First-principles data

compound	space group	case	functional	maximum PF/τ at 300 K [×10¹⁰ W/(m K² s)]	maximum PF/τ at 600 K [×10¹⁰ W/(m K² s)]	maximum PF/τ at 900 K [×10¹⁰ W/(m K² s)]
Ba$_2$Ta$_6$O$_{15}$(TeO$_3$)$_2$	C2/m	conduction electrons	r2SCAN + SOC	16	36	50